## tetragonal Hf$_{2}$FeZn in P4/mmm
PET-OMat-S (machine-learned potential) results
second-order elastic constant C$_{44}$: 43.04 GPa
isotropic Poisson ratio (VRH): 0.342
speed of sound (longitudinal, polycrystalline): 3.879 km s⁻¹
aggregate shear-wave velocity V$_{S}$: 1.903 km s⁻¹
Debye temperature from elastic constants: 248.1 K

## tetragonal InGa$_{6}$P$_{7}$ in I$\bar{4}$m2
PBEsol results
formation energy from the elements: -0.36 eV atom⁻¹

## rhombohedral FeNi$_{2}$Au in R$\bar{3}$m, (0001) biaxial strain, ε = +0.75%
PBEsol results
density of states within about 0.2 eV of the Fermi energy: 0.938 states/eV per atom
Fermi-surface average of v$_{F}$: 3.526 10⁵ m/s
degree of spin polarisation around E$_{F}$: -64.28 %
maximum spin magnetic moment on a single atom: 2.721 μ_B
E(ε) − E(0): 1.288 meV per atom
direction-averaged in-plane stress σ$_{ip}$ (positive for tension): 2.096 GPa

## monoclinic Sn$_{6}$Ge$_{7}$Pb$_{3}$ in Pm, external pressure of 1 GPa
r2SCAN results
longest Sn–X distance (X = first-shell neighbor): 2.842 Å
ΔV/V$_{0}$: -2.027 %

## orthorhombic Nb$_{4}$W$_{2}$Si$_{3}$Ge in Amm2
PET-MAD-S 1.6 (machine-learned potential) results
mean atomic volume: 15.4 Å³ per atom

## trigonal Ga$_{6}$Al$_{2}$Se$_{5}$S$_{3}$ in P3m1
CAM-B3LYP results
calculated band gap E$_{g}$: 4.59 eV

## hexagonal TiSiC$_{2}$ in P6$_{3}$mc, [0001]–[11$\bar{2}$0] shear strain: +2.4%
HSE06 results
calculated E$_{g}$^dir: 1.887 eV

## monoclinic Ti$_{2}$WAl$_{2}$ in C2/m, external pressure of 15 GPa
r2SCAN results
length of lattice vector a: 12.59 Å
lattice constant b: 4.334 Å
lattice parameter c: 2.732 Å
density ρ: 7.586 g cm⁻³
average nearest-neighbor distance ⟨d$_{NN}$⟩: 2.586 Å
shortest Ti nearest-neighbour distance: 2.619 Å

## YRu in Pm-3m, -2.25% uniaxial strain along [111]
r2SCAN results
mean atomic volume: 19.4 Å³ per atom

## trigonal In$_{3}$Ga$_{3}$P$_{5}$As in P3m1, +2% axial strain along [1$\bar{1}$00] at fixed cross-section
PBEsol results
calculated band gap E$_{g}$: 0.42 eV

## monoclinic Zn$_{2}$HfZrN$_{4}$ in P2/m
TASK results
remark: doubtful
electron effective mass: 0.56 m_e

## cubic TiFe$_{4}$In in F$\bar{4}$3m
AM05 results
remark: doubtful: it includes the strain energy of another functional's geometry
formation energy from the elements: -0.14 eV atom⁻¹

## orthorhombic LaZnAg$_{3}$Si$_{2}$ in Amm2
SevenNet-l3i5 (machine-learned potential) results
bulk elastic modulus: 89 GPa

## orthorhombic Ta$_{2}$Nb$_{3}$Pt in Cmmm
r2SCAN+rVV10 results
formation energy from the elements: -0.24 eV atom⁻¹

## trigonal NaCdInCl$_{6}$ in P312
PBEsol results
static dielectric constant κ: 7.9

## tetragonal NbFe$_{2}$Al in P4/mmm
PET-OMat-S (machine-learned potential) results
bulk elastic modulus: 195 GPa

## hexagonal AlB$_{2}$ in P6/mmm, -1% uniaxial deformation along [1$\bar{1}$00]
LDA results
density of states within about 0.2 eV of the Fermi energy: 0.121 states/eV per atom
E(ε) − E(0): 1.599 meV per atom
uniaxial stress σ (positive in tension): -6.037 GPa

## trigonal Na$_{2}$BePbP$_{2}$ in P3m1
N12 results
remark: without LO-TO splitting
highest-frequency Γ mode without LO–TO splitting: 590 1/cm

## tetragonal LiAgIn$_{2}$Se$_{4}$ in I$\bar{4}$
PBEsol results
remark: doubtful
static dielectric constant κ: 10.8

## orthorhombic TaFeN$_{4}$ in P2$_{1}$2$_{1}$2
r2SCAN results
mean atomic volume: 8.9 Å³ per atom

## C6I6 in P21/c
optB88-vdW results
calculated E$_{g}$^dir: 1.188 eV

## Na2HfF6 in Immm
r2SCAN+SOC results
electron effective mass: 4.27 m_e

## trigonal Mo$_{2}$Pt$_{2}$S$_{5}$Te$_{3}$ in P3m1
HSE06+D3(BJ) results
calculated band gap E$_{g}$: 0.00 eV

## Hf2Ni3CuAl2 in P3m1
LDA results
remark: doubtful: it includes the strain energy of another functional's geometry
formation energy from the elements: -0.60 eV atom⁻¹